First-principles data

According to r²SCAN+rVV10, Ba-doped monoclinic HfO₂ (P21/c) with Ba on 3.12% of cation sites and charge-compensating vacancies on 1.56% of O sites (stress-free, one quasi-random Hf31BaO63 cell) (remark: not checked against measurements) has a shortest lattice parameter of the pseudocubic cell of 5.090 Å, an intermediate edge length of the pseudocubic cell of 5.212 Å and a largest pseudocubic lattice parameter of 5.265 Å.

At the rev-vdW-DF2//r²SCAN+rVV10 level, the reaction O-H* + Hf(MeCp)2Me2 → O-Hf(MeCp)2Me* + CH4 (Hf(MeCp)2Me2 = dimethylbis(methylcyclopentadienyl)hafnium) at a full inhibitor layer of (dimethylamino)trimethylsilane (bound by SiMe3(NMe2) + H* → SiC3H9* + C2H7N; 2.8 per nm²) on amorphous SiO2 with 4.1 OH per nm² (1.45 nm² cell) (remark: not checked against measurements; a spectator ligand has slipped on or left its metal; one patch of a glass that a learned potential made; the slab has a lower form) shows a ΔEr for forming the adsorbed products from the non-interacting reactants of 1.16 eV and a reaction energy from the separated reactants to the separated products of 0.72 eV.

According to LAK on r²SCAN geometries, an O atom (bonded to 3 Ga; 3.74 Å from the defect) at an O vacancy holding one H (charge +1; as H on metal; the missing O was bonded to 1 Ga and 3 Zn; nearest metals Zn at 1.7 Å, Zn at 1.9 Å, Zn at 2.2 Å, Ga at 2.9 Å and Zn at 2.9 Å) in non-crystalline In–Ga–Zn oxide with [In]:[Ga]:[Zn] = 1:3:6 (remark: such values missed their lab check; a learned potential made the glass) has a ¹⁷O quadrupolar coupling constant C_Q of 5.43 MHz.

At the LAK on r²SCAN geometries level, an In atom (neighbours O at 2.10, 2.18, 2.26 and 2.28 Å; H at 1.73 Å; nearest metal Zn at 3.05 Å; 1.73 Å from the defect) at an O vacancy holding two H (charge 0; as two H on metals; the missing O was bonded to 1 In, 1 Ga and 2 Zn; nearest metals Zn at 2.0 Å, Zn at 2.0 Å, Ga at 2.5 Å, In at 2.8 Å and Zn at 3.1 Å) in amorphous In-Ga-Zn oxide (In:Ga:Zn = 2:1:2) (remark: such values missed their lab check, which had only other elements; a learned potential made the glass; includes a lasting rearrangement of the glass) shows a ¹¹⁵In quadrupolar coupling constant C_Q of -465 MHz and an EFG asymmetry parameter η of 0.49.

At the r2SCAN level, an O vacancy (charge +1; the missing O was bonded to 3 Ga; nearest metals Ga at 1.7 Å, Ga at 1.9 Å, Ga at 2.3 Å, In at 3.5 Å and Ga at 3.7 Å) in amorphous In-Ga-O with In:Ga = 1:5 (remark: not checked against measurements; a learned potential made the glass; this form is never the stable one in HSE06) shows a root-mean-square width of the entire electron spin resonance spectrum arising from indium, gallium and hydrogen hyperfine interactions of 54.0 mT, a standard deviation of the full EPR spectrum due to In, Ga and H hyperfine splittings excluding the largest-contributing nucleus of 23.8 mT and a spin PR (fraction of the ~180-atom supercell) of 0.042.

According to r²SCAN-D4//PBE0-D3(BJ), the gas-phase reaction SiH3(iBu) → SiH4 + Me2C=CH2 (remark: not checked against measurements) has a ΔH^‡(298 K), single step of 271.2 kJ mol⁻¹.

According to PBEsol ΔSCF on r²SCAN+rVV10 geometries, a surface Zr atom (bonded to 6 O, and to S of the adsorbate; 1.8 Å below the adsorbate-free surface's top heavy atom; one of 2 alike) beside reacted H2S (split into SH (on Zr) and H (on O)) on hydroxylated monoclinic ZrO2(-111), with 4.5 bridging OH per nm² (coverage 0.75 per nm²) (remark: its lab check passed, but had no case like this; its calibration, in a metal, may not carry over; other products may be lower; less sure for a transition metal in a compound) has a binding energy Eb of the zirconium 3d5/2 level with respect to the vacuum level of the surface without adsorbates (calibrated to one measured line) of 185.78 eV.

According to PBEsol, polar orthorhombic (Pca21) Hf0.5Zr0.5O2 with Al on 6.25% of the cation sites, compensating vacancies on 1.56% of the O sites and uncompensated vacancies on 3.12% of the O sites (stress-free, one quasi-random Hf15Zr15Al2O61 cell) (remark: not checked against measurements) has an a-axis lattice parameter of 5.207 Å, a unit-cell parameter b of 5.006 Å and a lattice constant c of 5.026 Å.